compound & symmetry & case & method & E_vac − E_F [eV] \\
\hline
Y-Sc compound Y₃Sc₇ & C2/m, #12 & (100) facet, t_film = 8.3 Å & r2SCAN+D3(BJ)-ATM & 3.11 \\
HfB2 & - & (10-11) film, about 15 Å thick, with Zr for the outermost Hf & GGA-PBEsol & 4.12 \\